First-principles data

CHCCHCCH/Ir(100)
functional: RPBE//rev-vdW-DF2
remark: the same calculation in rev-vdW-DF2 missed its lab check
formation energy (against CH4(g) and H2(g)): 5.93 eV

Rh(ads) on Rh(111) (P precoverage: 6.0 atoms per nm²), surface cell area 1.01 nm²
functional: rev-vdW-DF2
remark: this method missed its lab check on clean surfaces; the surface itself rearranges
formation energy (against Rh(s)): 0.18 eV
change in adsorption energy from the clean surface (positive if weaker): -1.36 eV

CH2CHCH2-precovered Ru(0001) (2.9 CH2CHCH2 per nm²) with adsorbed HCO, surface cell area 1.02 nm²
functional: optB88-vdW//rev-vdW-DF2
remark: the same calculation in rev-vdW-DF2 missed its lab check on clean surfaces; an adsorbed state may be short-lived
formation energy (against CH4(g), H2O(g) and H2(g)): 1.04 eV